First-principles data

Calculations on NASICON-type TlTi2(PO4)3 with r²SCAN yield an electronic permittivity by r2SCAN of 3.92.
With r²SCAN, we obtain for ThOs4B4 [P42/n] (temperature: 300, doping: 20) a complexity factor with 10²⁰ electrons per cm³ at 300 K of 4.0, a ratio of the best axis's peak power factor with electrons at 300 K to the worst axis's at that doping of 4.1, a complexity factor with 10²⁰ holes per cm³ at 300 K of 3.4 and a two-signed Seebeck coefficient at 300 K of -14 μV/K.
Calculations on the indium zirconium vanadium oxide In7ZrV8O32 [C2/m] with PBEsol yield a bulk modulus of 78 GPa.
Calculations on the scandium aluminum silicide Sc3AlSi2 [Immm] with r2SCAN+rVV10 yield an energy of formation of -0.7 eV/atom.
Calculations on the cesium potassium palladium iodide Cs7KPd4I24 [I-42m] (non-spin-polarized) with HSEsol yield a density of 5.12 g/cm³.
With r2SCAN+rVV10, we obtain for AgSeO3(001) [C2/m] a surface energy of 0.2 J/m2.
With r²SCAN, we obtain for LaC [I4/mmm] a density of 6.12 g/cm³, a cohesive energy of 5.53 eV/atom and a states at Fermi level of 0.671 per eV per atom.
Calculations on the silver beryllium tin sulfide Ag2BeSnS4 [I-42m] with r²SCAN yield a density of 4.63 g/cm³, an energy above competing phases of 36 meV/atom and a cohesive energy of 3.57 eV/atom.
With derived from HSE06, and from the study of doping limits (r2SCAN, against HSE06's band edges), we obtain for the magnesium zinc tin oxide MgZnSnO4 [Imma] a span between the two doping limits of 2.45 eV.
With r2SCANh, we obtain for LiNbWO6 [P-421m] an energy of formation of -2.6 eV/atom.
Calculations on BiZnO3 [R3] with r²SCAN yield a net moment of 0.0 μB/atom.
With r2SCAN+rVV10, we obtain for Pd2AuBi intermetallic [Fm-3m] an energy of formation of -0.2 eV/atom.
With r2SCAN+rVV10, we obtain for the (110) surface of RuNbO4 [I41md] a work function of 6.2 eV.
With r²SCAN, we obtain for the samarium platinum oxide Sm2Pt2O7 [Fd-3m] a volume of 13 Å³/atom.
Calculations on the titanium niobium carbide TiNbC2 [I41/amd] with r²SCAN yield a volume of 11 Å³/atom.
Calculations on InGeSe3 [P-31m] with HSE06 yield a calculated band gap of 1.4 eV.
With r²SCAN, we obtain for the ruthenium platinum boride RuPt15B16 [Cm] a density of 14.36 g/cm³, an energy above competing phases of 51 meV/atom, a cohesive energy of 6.13 eV/atom and a states at Fermi level of 0.35 per eV per atom.
With G₀W₀@r2SCAN (with r2SCAN's spin-orbit coupling added), we obtain for Ge2Te3 [P1] a calculated least direct gap by G0W0 with spin-orbit coupling of 2.03 eV and a calculated excess of the least direct gap over the band gap by G0W0 with spin-orbit coupling of 0.06 eV.
With r²SCAN, we obtain for the (331) surface of ScW2 [Fd-3m] a work function of 3.6 eV.
Calculations on the (001) face of ZrNiAu intermetallic [Pnma] (non-spin-polarized) with r²SCAN yield a surface energy of 1.8 J/m2.
Calculations on the scandium cobalt germanide ScCoGe [Pnma] with r²SCAN yield a shear modulus of 77 GPa and a Young's modulus of 190 GPa.
With PBEsol, we obtain for the point defect Co_i in zirconium gallium carbide Zr3GaC [Cmcm] a binding energy of one added Co atom of -1.66 eV, a volume that one added Co atom takes up of 13.3 Å³ and a change of the cell's net moment with one Co atom added of 0.00 μB.
Calculations on FeTa2O6 [P42/mnm] with HSE06 yield a calculated least direct gap of 2.54 eV.
Calculations on the (001) face of barium aluminum germanide Ba2AlGe2 [C2/m] with r²SCAN (remark: on (001), N next to Ba, H to Ba and Ge) yield a barrier to splitting gaseous NH3 in r2SCAN of 0.36 eV, a barrier to splitting adsorbed NH3 in r2SCAN of 0.95 eV, a transition-state energy for splitting NH3 in r2SCAN of 0.355 eV and an energy of NH3's fragments side by side in r2SCAN of -1.03 eV.